DFT results

In-Ga-O in the amorphous phase (In:Ga at. ratio 1:5), O atom (neighbours Ga at 1.87 Å (which has 4 O), Ga at 1.88 Å (4 O), Ga at 1.90 Å (4 O)), sample from quench run 3, no defects, structurally rearranged to lower energy, line broadening of 1 eV, absolute energy scale set by the measured peak of ZnO
functional: r²SCAN with half a core hole
remark: such values missed their lab check; a learned potential made the glass
O K-edge onset energy (σ = 0.25 Mb): 533.15 eV
center of gravity of the O K-edge absorption from 528 to 548 eV: 539.17 eV
O K-edge XANES peak energy (peak 1 of 2): 536.2 eV
E_peak (O K-edge XAS, 2nd of 2 peaks): 538.3 eV

In-Ga-O in the amorphous phase (In:Ga at. ratio 3:1), O atom (neighbours Ga at 1.86 Å (which has 5 O), Ga at 1.92 Å (5 O), In at 2.24 Å (5 O)), defect-free, melt-quenched sample 6, broadened by 1 eV, energy scale aligned to the experimental peak of ZnO
functional: LAK with a full core hole on r²SCAN geometries
remark: such values missed their lab check; a learned potential made the glass
O K-edge onset energy (σ = 0.25 Mb): 532.20 eV
center of gravity of the O K-edge absorption from 528 to 548 eV: 538.89 eV
O K-edge XANES peak energy (peak 1 of 3): 534.7 eV
E_peak (O K-edge XAS, 2nd of 3 peaks): 538.8 eV
position of the 3rd of 3 oxygen K-edge X-ray absorption peaks: 542.8 eV